Calculated properties

SrHfS3 [Pmc21, #26] | DFT (r2SCAN) | mean Bader basin volume V_Bader of Sr 19.9 Å^3 | mean Bader basin volume V_Bader of Hf 12.0 Å^3 | mean Bader basin volume V_Bader of S 28.7 Å^3
Ba3Pt2Zn4 [C2/m, #12] | DFT (r2SCAN) | density of states at the Fermi energy including spin-orbit interaction 0.63 per eV per atom
Ba3V(BO3)3 [R-3, #148] | r2SCAN+U | first-order pressure coefficient of the electronic gap -0.9 meV/GPa | theoretical band gap volume deformation potential 0.08 eV | theoretical hydrostatic deformation potential of the lowest direct gap (dE/d ln V) -0.05 eV | volume scaling exponent of the magnetic moment 0.05 | bulk modulus 91.4 GPa
Ni3V(PO4)4 [Pm, #6] | r2SCAN+U | plasma energy 0.30 eV | root-mean-square Fermi velocity 0.91 ×10⁵ m/s | ρλ 555 ×10⁻¹⁶ Ω m² | minimum plasma energy ħω_p 0.09 eV | max. plasma freq. 0.37 eV | product of bulk resistivity and mean free path (ρ0λ) along the optimal axis 342 ×10⁻¹⁶ Ω m²
Fe3Zn [Cmmm] | DFT (r2SCAN) | atomic volume 12.2 Å³ per atom
MgHgF6 [R-3] | DFT (r2SCAN) | mh (∥ ab) 21 m_e | hole effective mass along [001] 10 m_e
Na3Li2RuO6 [C2/m, #12] | DFT (r2SCAN) | theoretical VBM-to-CBM gap of the insulating spin channel 1.11 eV
PdCu2Zn [P4/mmm] | DFT (r2SCAN) | 400–700 nm absorption cross section per volume of a sphere in water in the small-particle limit 20 μm²/μm³ | 700–1350 nm absorption cross section per volume of a sphere in water in the small-particle limit 4.0 μm²/μm³
C8H8Br2N2OSTe [P-1, #2] | hybrid DFT (HSE06) | theoretical band-gap energy 2.16 eV
Mn4P6N12S [I-43m, #217] | DFT (r2SCAN) | B/G ratio 2.19 | longitudinal elastic wave velocity (vl) 8.39 km s⁻¹ | transverse sound velocity 4.47 km s⁻¹ | mean sound velocity vm 4.99 km s⁻¹ | ΘD 641 K | glass limit of κ_lat 1.8 W/(m K)
MgMnSn [P4/nmm, #129] | DFT (r2SCAN) | elastic stiffness constant C11 108 GPa | elastic stiffness constant C12 22.1 GPa | elastic stiffness constant C13 30.2 GPa | elastic stiffness constant C33 108 GPa | elastic stiffness constant C44 23.5 GPa | elastic stiffness constant C66 26.2 GPa
Ba8Mn8O23 [Amm2, #38] | r2SCAN+U | elastic stiffness constant C44 58.2 GPa | elastic stiffness constant C55 23.4 GPa | elastic stiffness constant C66 23.3 GPa
C10H10CuN6O6 [P-1, #2] | hybrid DFT (HSE06) | theoretical minimum direct energy gap 3.69 eV
Y2Pt4ZnGe3 [P-4m2] | DFT (r2SCAN) | heat of formation -0.95 eV/atom
La(BF4)3 [P63/m, #176] | DFT (r2SCAN) | electric field gradient Vzz at La -5.15 ×10²¹ V/m² | La-site field-gradient asymmetry parameter 0.00 | magnitude of the La quadrupole coupling constant 25.7 MHz | highest La NQR frequency 5.50 MHz | electric field gradient Vzz at B -0.98 ×10²¹ V/m² | B-site field-gradient asymmetry parameter 0.04
Hf2NiPt5 [Pbam] | DFT (r2SCAN) | interband contribution to ε2 at 3 eV 30 | interband contribution to ε2 at 5 eV 11